First-principles data

At the HSE06 level, the (010) surface of Sr3In4Al2 in C2/m (9.7 Å film) shows a WF of 3.62 eV. At the PBEsol level, an Au$_3$Ag(0001) slab in P6$_3$/mmc, no. 194 (7.2 Å film) shows a WF of 5.28 eV. At the MS-B86bl level, a Hf$_2$Zr$_2$C$_3$(001) slab in P$\bar{1}$, no. 2 (11.2 Å film) shows a WF of 2.90 eV. According to r²SCAN, a Fe$_2$Ir(100) slab in C2/m, no. 12 (12.5 Å film) has a WF of 4.39 eV. At the HISS level, a Rh$_3$In(100) slab in I4/mmm, no. 139 (7.9 Å film) shows a WF of 4.86 eV. At the LDA level, a two-dimensional (2D) nanosheet of TaNi$_2$S$_3$ in P2$_1$/m, no. 11 (2 layers) shows a WF of 5.49 eV. At the HSE06 level, a Ti$_3$SnC(100) slab in P4/mbm, no. 127 (11.8 Å film) shows a WF of 2.70 eV. At the r2SCAN+D3(BJ) level, an InAlBSb$_3$(010) slab in Imm2, no. 44 (6.2 Å film) (remark: doubtful) shows a WF of 4.75 eV. According to HISS, a Nb$_6$Cu$_7$(10$\bar{1}$1) slab in R$\bar{3}$m, no. 166 (12.6 Å film) has a WF of 3.82 eV. At the HSE06 level, a Sn$_3$Sb$_2$As(001) slab in I4/mmm, no. 139 (17.9 Å film) (remark: doubtful) shows a WF of 4.33 eV. At the SOGGA level, a Sc$_4$Ag$_2$ZnGa(11$\bar{2}$0) slab in R$\bar{3}$m, no. 166 (9.5 Å film) shows a WF of 3.76 eV. At the SCAN+rVV10 level, a SrMg$_2$PtSi(100) slab in I4mm, no. 107 (6.6 Å film) shows a WF of 3.58 eV.